1. Ge(100)-(2×1):Cl (one Cl per dimer atom) with 3.1 O per nm² adsorbed, 1.28 nm² surface cell: HSE06//r2SCAN+rVV10 (remark: a rebuilt layer, which a real surface needn't reach; r2SCAN+rVV10 missed its lab check on level shifts) highest occupied state of the slab's upper half relative to the vacuum level -6.65 eV, LUMO level of the upper half of the slab relative to vacuum -4.93 eV
2. initially bare anatase TiO2(001), after replacing 10.9 O per nm² by 2 F each, 1.28 nm² cell: r2SCAN+rVV10 (remark: a rebuilt layer, which a real surface needn't reach; the starting surface has a lower form) highest occupied state of the slab's upper half relative to the vacuum level -9.49 eV, LUMO level of the upper half of the slab relative to vacuum -6.72 eV
3. rearranged m-ZrO2(001) slab with HCl adsorbed on the bare surface at an areal density of 8.4 nm⁻², 1.07 nm² surface cell: r2SCAN+rVV10 (remark: a rebuilt layer, which a real surface needn't reach) highest occupied state of the slab's upper half relative to the vacuum level -8.23 eV, LUMO level of the upper half of the slab relative to vacuum -4.47 eV
4. α-quartz SiO2(10-10) with 7.6 vicinal silanols per nm², after adsorbing 1.5 HF per nm², 1.31 nm² surface cell: r2SCAN+rVV10 highest occupied state of the slab's upper half relative to the vacuum level -8.22 eV, LUMO level of the upper half of the slab relative to vacuum -1.54 eV
5. diamond(111), with one H on each top C atom, after replacing 18.3 H per nm² by Cl, 0.88 nm² surface cell: HSE06//r2SCAN+rVV10 (remark: a rebuilt layer, which a real surface needn't reach; r2SCAN+rVV10 missed its lab check on level shifts) highest occupied state of the slab's upper half relative to the vacuum level -6.39 eV, LUMO level of the upper half of the slab relative to vacuum -5.05 eV
6. 3.7 HF nm⁻² on initially bare 4H-SiC(11-20), 1.07 nm² surface cell: r2SCAN+rVV10 (remark: this method missed its lab check on level shifts) highest occupied state of the slab's upper half relative to the vacuum level -6.21 eV, LUMO level of the upper half of the slab relative to vacuum -4.14 eV
7. Si(100)-(2×1), with one Br on each dimer atom, after replacing 5.1 Br per nm² by F, 1.18 nm² cell: r2SCAN+rVV10 (remark: this method missed its lab check on level shifts) highest occupied state of the slab's upper half relative to the vacuum level -6.45 eV, LUMO level of the upper half of the slab relative to vacuum -5.21 eV
8. SrO-terminated (001) face of tetragonal SrTiO3, bare to begin with, after each of 2.5 O per nm² is replaced by 2 Br, 1.21 nm² surface cell: r2SCAN+rVV10 (remark: a rebuilt layer, which a real surface needn't reach) highest occupied state of the slab's upper half relative to the vacuum level -6.98 eV, LUMO level of the upper half of the slab relative to vacuum -4.58 eV
9. initially bare α-MoO3(010), after adsorbing 10.8 HBr per nm², 1.29 nm² cell: r2SCAN+rVV10 (remark: a rebuilt layer, which a real surface needn't reach; the slab may be too thin) highest occupied state of the slab's upper half relative to the vacuum level -7.22 eV, LUMO level of the upper half of the slab relative to vacuum -6.26 eV